{"formula": "Ni3Co3Cr2", "sg": "Pmmm", "xc": "GGA-PBEsol", "remark": "doubtful", "electronic density of states near the Fermi level (within about 0.4 eV) [states/eV per atom]": 1.172, "spin polarisation near the Fermi level [%]": 64.56, "maximum site-projected spin moment [μ_B]": 1.780}
{"formula": "Pb2As3O6Br", "sg": "P21/m", "case": "Te on the Br site (Te_{Br}), site fraction 1/4", "xc": "r²SCAN", "ΔE_sub [eV]": 2.57}
{"formula": "TlRbCsSb(010)", "sg": "Imm2", "case": "9.3 Å thick layer", "xc": "TM", "workfunction [eV]": 2.13}
{"formula": "Zn2NiSr2P3", "sg": "P63/mmc", "case": "Zr on the Sr site (Zr_{Sr}), site fraction 1/12", "xc": "MACE-MPA-0 (machine-learned potential)", "ΔE_sub [eV]": 0.53}
{"formula": "lead diselenide (PbSe2)", "sg": "I4/mcm", "case": "(100) face, 12.8 Å thick layer", "xc": "HSE", "EA [eV]": 4.59}
{"formula": "SrBa3", "sg": "Cmcm", "case": "neutral Ba vacancy (V_{Ba}) (next to 4 Ba and 4 Sr), Sr-rich limit, 32-atom supercell", "xc": "PET-OMAD-S (machine-learned potential)", "ΔEf [eV]": 0.80}
{"formula": "K2OsO2Cl4", "sg": "I4/mmm", "case": "Te substituting for Cl, 1 in 16", "xc": "HSE", "lattice parameter a [Å]": 7.178, "unit cell dimension c [Å]": 9.189, "average nearest-neighbor distance at the doped site [Å]": 2.556, "relative change in volume per atom [%]": 5.146}
{"formula": "SnPd3", "sg": "I4/mmm", "case": "neutral Sn-on-Pd antisite defect (Sn_{Pd}) (site 2 of 2), 32-atom simulation cell", "xc": "HSE12s", "electronic density of states near the Fermi level (within about 0.4 eV) [states/eV per atom]": 0.326}